Calculated properties

## Ca2ZrTiO6 (I4/m)
BLYP results
remark: doubtful
me*: 1.01 m_e

## WMoTe4 (P-6m2)
optB88-vdW results
me*: 0.82 m_e

## ordered W₀.₅Mo₀.₅O₃ (Pm, no. 6), +1% biaxial strain in the (001) plane
rev-vdW-DF2 results
remark: doubtful
me*: 0.86 m_e

## ordered GaSe₀.₅S₀.₅, two-dimensional crystal, -0.5% biaxial strain in its plane
DFT-PBE results
me*: 0.19 m_e

## Ge4SSe3 (Pm)
rev-vdW-DF2 results
me*: 0.23 m_e

## Cs2ClBr (P4/mmm), +3% biaxial strain in the (001) plane, other dimensions held
PBEsol+D3(BJ) results
me*: 0.33 m_e

## AuCuBr2 (P-4m2)
PBE+D4 results
remark: doubtful: the gap is so narrow that the bands may be inverted
me*: 0.13 m_e

## ordered In₀.₄Al₀.₆As₀.₂Sb₀.₈ (Imm2, no. 44)
rSCAN results
me*: 0.06 m_e